Calculations on an ordered monolayer of the alcohol C4H10O (R-OH → RO* + ½ H2, R = butyl) on bare (111)-oriented platinum surface (1-molecule cell, 5 molecules/nm²) with r2SCAN+rVV10 on rev-vdW-DF2 geometries (remark: not checked against measurements) yield an energy change per molecule on reaction of the gas with the uncoated surface (negative if energy is released) of 0.02 eV and a φ (uncoated substrate) of 5.84 eV.
With HSE06 at r2SCAN's lattice, we obtain for a defect pair of an aluminum vacancy and boron substituting for aluminum in 2H-aluminum nitride (q = -1, point group C1) a shortest B–N bond length at the defect of 1.591 angstrom.
With DD-r2SCAN, we obtain for a defect pair of a silicon vacancy and sulfur substituting for carbon in 4H-silicon carbide (on a hexagonal C lattice site and a quasi-cubic Si lattice site, total spin moment 2 μB in the 0 charge state and 1 μB in the -1 charge state) (remark: the spin is unsure; such values missed their lab check) a free-to-bound emission linewidth at 0 K (electron capture in charge state 0) of 0.37 eV and a free-to-bound emission linewidth at 0 K (hole capture in charge state -1) of 0.36 eV.
Calculations on V_Ga near the interface of HfO2 with the (0001) face of GaN (3.5 Å into GaN from interface 1, Ga-face (0001) GaN against HfO2, site bonded to 4 N, EF at the GaN VBM, μ_Ga from α-Ga) with DFT-r2SCAN (remark: one site in one model; a lower electronic state wasn't relaxed; includes a wider rearrangement of the stack; not checked against measurements) yield a ΔEf, charge state +1 of 6.28 eV.
Calculations on a defect pair of substitutional tellurium and substitutional platinum in diamond cubic silicon [#227] (charge +1, spin 1/2, about Cs symmetry, nucleus: Si with 4 Si at 2.35 to 2.36 Å, 5.88 Å from the atom with the most spin, mean of 2 alike) with DFT-HSE06 (remark: the isotropic part lacks core polarization) yield a ²⁹Si HFC Axx (principal value of smallest magnitude) of -19.3 MHz, a middle principal silicon-29 HFC value by magnitude of -19.9 MHz and a largest-magnitude principal component of A(²⁹Si) of -32.0 MHz.
Calculations on a Zn atom (with a share of the trapped electrons; neighbours O at 1.98, 2.02 and 2.11 Å; nearest metal In at 2.62 Å; 1.27 Å from the defect) at an O vacancy (charge 0; the missing O was bonded to 2 In and 1 Zn; nearest metals Zn at 1.3 Å, In at 2.1 Å, In at 2.2 Å, Ga at 2.9 Å and Ga at 3.0 Å) in amorphous In-Ga-Zn oxide (In:Ga:Zn = 2:1:3) with LAK ΔSCF on r2SCAN geometries (remark: not checked against measurements; a learned potential made the glass) yield a Zn 2p chemical shift in binding energy, referenced to the average of all Zn sites in the defect-free film of 0.08 eV.
Calculations on the reaction Si2H6* + Cl* → SiH3SiH2* + HCl* on Si-terminated tetragonal MoSi2(112) precovered with 8.1 Cl per nm² (surface cell area 1.24 nm²) with harmonic transition-state theory on rev-vdW-DF2 (remark: this method missed its lab check on clean surfaces' barriers; the surface itself rearranges; the layer has a lower arrangement that the search missed; the barrier may be too high, as the path starts above the reactants' lowest state; the layer rearranges into a higher form than its reference, and a lower one may exist; may include a further rebuilding of the surface) yield a log10 of the forward reaction rate per site in s⁻¹ at unit coverages and 200 °C of -7.0, a log10 of the forward reaction rate per site in s⁻¹ at unit coverages and 300 °C of -3.6 and a log10 of the forward reaction rate per site in s⁻¹ at unit coverages and 400 °C of -1.3.
With DD-r2SCAN, we obtain for a defect pair of a hydrogen interstitial and carbon substituting for oxygen in HfZrO4 (HZO) [#7] (O position, neighbour shell 2 Hf + 2 Zr averaging 2.19 Å, spin moment 1 μB at q = -2, 0 μB at q = -3, metastable at q = -2) (remark: one charge is never the lowest (negative U)) a (-2/-3) thermodynamic transition level above the valence band edge of 3.40 eV and a (-2/-3) thermodynamic transition level below the conduction band edge of 2.93 eV.
With DFT-HSE06, we obtain for a defect pair of lithium substituting for gallium and fluorine substituting for oxygen in monoclinic gallium oxide (charge +1, spin 1, on the Ga site with 4 O at a mean 1.84 Å and the O site with 3 Ga at a mean 1.91 Å, about Cs symmetry, nucleus: O with 3 Ga at 1.85 to 2.00 Å, 2.48 Å from the atom with the most spin, mean of 2 alike) a ¹⁷O HFC principal value Aii (lowest in magnitude) of -5.84 MHz, a ¹⁷O principal hyperfine coupling constant (middle by magnitude) of -5.95 MHz, a ¹⁷O principal hyperfine coupling constant (largest in magnitude) of -43.0 MHz and a core contribution to the ¹⁷O Fermi contact term of 10.5 MHz.
With rev-vdW-DF2, we obtain for the reaction CoCp(CO)2* → Co(cyclo[CCHCHCHCH])(CO)2* + H* on Si-terminated CoSi2(111) precovered with 8.1 Cl per nm² (surface cell area 1.49 nm²) (remark: this method missed its lab check on clean surfaces' barriers; the surface itself rearranges; the layer rearranges into a higher form than its reference, and a lower one may exist; it binds differently on the clean surface) a transition-state energy relative to that on the clean surface, both referenced to the gas phase of 2.47 eV.
With DD-PBE0 on HSE06 geometries, we obtain for zinc substituting for titanium in rutile titanium dioxide [#136] (charge -1, spin 1/2, about Cs symmetry, nucleus: Zn with 6 O at 2.05 to 2.11 Å, part of the defect, 2.11 Å from the atom with the most spin) (remark: this charge is never the stable one) a quadrupole coupling constant of ⁶⁷Zn of 5.53 MHz and a net spin within the atom's Voronoi cell of 0.000 electrons.
With PBEsol on r2SCAN geometries, we obtain for tin substituting for titanium in cubic TiRu [#221] (remark: not checked against measurements) a heat of solution of tin (references: bulk Sn and bulk Ti) of 0.89 eV.
With HSE06 on r2SCAN geometries, we obtain for an O atom (bonded to 1 In and 2 Ga at 1.82 to 2.14 Å) in a-In-Ga-O (cation ratio In:Ga = 2:1) (melt-quench model no. 5, without defects) (remark: such values missed their lab check; a learned potential made the glass; the sign means little, as η is near 1) an electric quadrupole coupling constant C_Q of the O-17 nucleus of 4.42 MHz.
With HISS, we obtain for nitrogen substituting for oxygen in theta-alumina [#12] (4-fold Al-coordinated O site, mean distance 1.93 Å, total magnetic moment 1 μB for q = 0 and 0 μB for q = -1, metastable configuration for q = 0) (remark: such values missed their lab check) a reorganization energy in charge state 0, from the optimized geometry of charge state -1 of 1.68 eV, a SHR in charge state 0, from the geometry of charge state -1 of 28, an effective phonon energy ħΩ in charge state 0, along the 0/-1 configuration coordinate of 54 meV, a reorganization energy in charge state -1, from the optimized geometry of charge state 0 of 1.87 eV, a SHR in charge state -1, from the geometry of charge state 0 of 26 and an effective phonon energy ħΩ in charge state -1, along the 0/-1 configuration coordinate of 67 meV.
Calculations on a defect pair of an oxygen vacancy and titanium substituting for hafnium in monoclinic hafnium oxide [#14] (O site type: 3 × Hf at mean 2.08 Å, spin polarization 0 μB at q = +2 and 1 μB at q = +1) with HSE06 + one-dimensional multiphonon theory (remark: other routes probably dominate; such values missed their lab check badly, and real capture can be far faster) yield an electron-capture cross section of the +2 charge state at 300 K, direct multiphonon process of 1.2e-18 cm², an electron-capture cross section of the +2 charge state at 150 K, direct multiphonon process of 5e-19 cm², an electron-capture cross section of the +2 charge state at 450 K, direct multiphonon process of 5.1e-18 cm², an electron capture coefficient Cn at 300 K by direct multiphonon capture, initial charge state +2 of 1.1e-11 cm³/s and an Ea of the electron capture cross section around 300 K, defect initially in charge state +2 of 0.07 eV.
With DFT-PBEsol, we obtain for the band of the umbrella of CH3 bonded to C (2 modes per cell) at the reacting site after the step O-SiMe3* + AlMe2(OiPr) → O-AlMe(OiPr)* + SiMe4 (earlier: SiMe3(NMe2) binds at O-H and loses NMe2 as HNMe2) on alpha-cristobalite SiO2 (101) surface carrying 4.9 × 10¹⁴ single silanols/cm² (cell area 1.6 nm²) (remark: not checked against measurements; the product may have lower forms; rough, from few k-points) an IR intensity per cell summed over both in-plane directions of 38 km/mol.
Calculations on Sc solute in cubic Ag (silver) [#225] with PBEsol on r2SCAN geometries (remark: the same calculation in r2SCAN missed its lab check on differences between solutes) yield an equilibrium vacancy-mechanism diffusion activation energy Q, measured from its lowest-energy site of 1.74 eV.
With BEEF-vdW on rev-vdW-DF2 geometries, we obtain for an ordered monolayer of the phosphonic acid C2H7O3P (R-PO(OH)2 → RPO3H* + ½ H2, R = ethyl) on bare (111)-oriented rhodium surface (1-molecule cell, 4.02 molecules/nm²) (remark: not checked against measurements) an energy change per molecule on reaction of the gas with the uncoated surface (negative if energy is released) of -1.08 eV and a φ (uncoated substrate) of 5.37 eV.
Calculations on the product complex for the gas-phase ligand-exchange reaction InHF2 + BH3 → InH2F + BH2F (S = 0) with ωB97M-V//ωB97X-D3(BJ) (remark: not checked against measurements) yield an enthalpy at 298 K with respect to the infinitely separated reactants of -205.7 kJ/mol.
Calculations on an O atom (neighbours Ga at 1.84 Å (which has 4 O), Ga at 1.88 Å (3 O), Zn at 1.94 Å (4 O); 2.94 Å from the defect) at an O vacancy (charge 0; the missing O was bonded to 3 Ga; nearest metals Ga at 1.4 Å, Ga at 1.9 Å, Ga at 2.7 Å, Zn at 3.2 Å and Ga at 3.5 Å) in a-Ga-Zn-O (cation ratio Ga:Zn = 2:1) with r2SCAN with a full core hole (remark: such values missed their lab check; a learned potential made the glass) yield an E_onset(with defect) − E_onset(without defect) for the same atom's O K-edge absorption of -0.43 eV and a defect-induced shift of the same atom's O K-edge absorption centroid of 0.05 eV.
Calculations on interstitial O in amorphous In-Ga-Zn oxide (In:Ga:Zn = 1:4:1) (charge -1, with O bonded to Ga at 1.87 Å, In at 2.21 Å) with DFT-r2SCAN (remark: a learned potential made the glass; a lower form of another sort isn't counted) yield a Bader charge on that O atom of -0.91 e.
Calculations on a defect pair of zinc substituting for gallium and lithium substituting for gallium in wurtzite gallium nitride (overall spin moment 1 μB when the defect charge is -2, 0 μB when it is -3) with HISS (remark: the pair isn't bound at some charges) yield a mass-weighted atomic displacement between the relaxed -2 and -3 charge states of 1.88 amu^½ Å and a largest shift in atomic position between the relaxed -2 and -3 charge states of 0.19 angstrom.
Calculations on magnesium substituting for lanthanum in A-lanthanum oxide with DD-RSH-CAM (remark: a further charge may be stable; this method missed its lab check) yield a q_max (stable charge states) of 2 e and a lower limit of the stable charge states of -1 e.
With ωB97M-V//r2SCAN+rVV10, we obtain for the reaction Hf(acac)3* + F* + Hacac(g) → Hf(acac)4* + HF(g) at a top Hf atom (originally bonded to 6 F) on amorphous HfOF2 model (1.39 nm² surface cell) (remark: not checked against measurements; a state may be metastable; crowded by its periodic images; one site of one small amorphous model) a reaction energy of the ligand's uptake of 0.63 eV.